Simulation summary

Q: What does HISS give for L12 Pd₃V (+0.75% strain applied along the [111] axis) (remark: not the ground state)?
A: The DOS within ~0.2 eV of E_F is 0.460 states/eV per atom, the spin polarization ratio near the Fermi energy is -53.66 % and the maximum site-projected spin moment is 2.585 μ_B.

Task: estimate the PBEsol+SOC result for trigonal Au₂LaSrP₂ in No. 164.
Answer: DOS within ~0.2 eV of E_F 0.365 states/eV per atom

Q: What does AM05 give for V3C4 in Immm?
A: The DOS within ~0.2 eV of E_F is 0.696 states/eV per atom.

Q: What does LDA give for SrMgCuGa in R3m?
A: The DOS within ~0.2 eV of E_F is 0.611 states/eV per atom.

Q: What does PBEsol give for Ti4Ir in I4/m?
A: The DOS within ~0.2 eV of E_F is 1.302 states/eV per atom, the G_Hill is 69.03 GPa, the VRH-averaged elastic modulus E is 179.9 GPa, the elastic tensor component C11 is 233.5 GPa, the elastic tensor component C12 is 118.9 GPa and the elastic tensor component C13 is 107.8 GPa.

Task: estimate the SG4 result for Ta2MoLi in P4/mmm (on the lattice of Ta2MoZn).
Answer: DOS within ~0.2 eV of E_F 0.820 states/eV per atom and average Fermi velocity 3.663 10⁵ m/s

Task: estimate the r2SCAN+D3(BJ) result for trigonal SnNb₂Se₆ in No. 164.
Answer: DOS within ~0.2 eV of E_F 0.494 states/eV per atom

Task: estimate the optB88-vdW result for CdCuSi in F-43m.
Answer: DOS within ~0.2 eV of E_F 0.335 states/eV per atom and average Fermi velocity 10.10 10⁵ m/s

Q: What does r2SCAN+rVV10 give for trigonal HgMnSeTe in No. 156 (remark: not the ground state)?
A: The DOS within ~0.2 eV of E_F is 0.029 states/eV per atom, the spin polarization ratio near the Fermi energy is 58.72 % and the maximum site-projected spin moment is 4.465 μ_B.

Q: What does LDA give for hexagonal AlRuMo₄N₂ in No. 187 (same cell size and shape as Ti₄RuAlN₂)?
A: The DOS within ~0.2 eV of E_F is 0.854 states/eV per atom.

Q: What does r²SCAN give for TaPd6Sb in P4/mmm?
A: The DOS within ~0.2 eV of E_F is 0.438 states/eV per atom.

Q: What does optB88-vdW give for tetragonal NiRu₂Y₃ in No. 123 ((110) in-plane biaxial strain of +1%)?
A: The DOS within ~0.2 eV of E_F is 0.451 states/eV per atom.